Q: What does DFT (r2SCAN) give for hexagonal LaZn3As3 in #194?
A: The band center ε_4s − E_VBM of occupied As states is -11.05 eV, the As 4p orbital occupancy per atom is 4.4 and the band center ε_4p − E_VBM of occupied As states is -2.80 eV.

Task: estimate the DFT (r2SCAN) result for monoclinic TlH2Cl3 in #15.
Answer: band center ε_3p − E_VBM of occupied Cl states -1.70 eV

Task: estimate the r2SCAN+U result for rhombohedral RbCeZn2Br8 in #148.
Answer: band center ε_3d − E_VBM of occupied Zn states -6.05 eV, Br 4p orbital occupancy per atom 5.5 and band center ε_4p − E_VBM of occupied Br states -1.94 eV

Task: estimate the r2SCAN+rVV10 result for monoclinic RbCuZrTe3 in #11.
Answer: band center ε_5s − E_VBM of occupied Te states -11.32 eV, Te 5p orbital occupancy per atom 4.7 and band center ε_5p − E_VBM of occupied Te states -2.87 eV

Task: estimate the r2SCAN+rVV10 result for monoclinic Rb2SrUS4 in #10.
Answer: band center ε_3p − E_VBM of occupied S states -2.64 eV

Q: What does r2SCAN+rVV10 give for CsAg2PS4 in I222?
A: The band center ε_3p − E_VBM of occupied S states is -3.27 eV.

Task: estimate the r2SCAN+rVV10 result for monoclinic Rb2CaCe2S6 in #12.
Answer: band center ε_3p − E_VBM of occupied S states -1.02 eV

Q: What does r2SCAN+rVV10 give for Cs3LuAs2S8 in P-1?
A: The band center ε_4s − E_VBM of occupied As states is -12.79 eV, the As 4p orbital occupancy per atom is 2.7, the S 3p orbital occupancy per atom is 4.7 and the band center ε_3p − E_VBM of occupied S states is -1.81 eV.